DFT results

With revTPSS, we obtain for InVMnB$_{2}$ (#12) (remark: doubtful: it includes the strain energy of another functional's geometry) an E$_{mix}$ (ref. Mn$_{2}$InB$_{2}$ and V$_{2}$InB$_{2}$, both Cmmm) of 17.87 meV/atom.

With PET-OMat-S (machine-learned potential), we obtain for Fe$_{3}$Re (#194) a heat of formation of -0.02 eV atom⁻¹.

With LDA, we obtain for Sn substituting for In (Sn$_{In}$) in CuAu-I ordered In$_{0.5}$Ga$_{0.5}$As (#115) (25% Sn substitution) a calculated energy of the lowest unoccupied state relative to the highest occupied state of 0.000 eV.

With PET-OMat-S (machine-learned potential), we obtain for a (0001) slab of Ag$_{3}$Au (#194) (4.8-Å-thick slab) a specific surface energy of 0.71 J m⁻².

Calculations on PbCa$_{2}$BaO (#123) with SevenNet-l3i5 (machine-learned potential) yield a heat of formation of -1.41 eV atom⁻¹.

Calculations on a (001) slab of orthorhombic BaI$_{2}$ (16.3-Å-thick slab) with rSCAN yield a calculated min. direct gap of 4.079 eV.

Calculations on S substituting for Se in NiSe2 (Pa-3) (1 in 16) with PBEsol yield a length of lattice vector a of 5.812 Å, a mean dopant-site bond length (CN = 4) of 2.356 Å and a ΔV/V (per-atom volumes) of -0.998 %.

With r2SCAN, we obtain for a (001) slab of FeSi-type GaPt (5.0-Å-thick slab) a vacuum work function of 4.87 eV.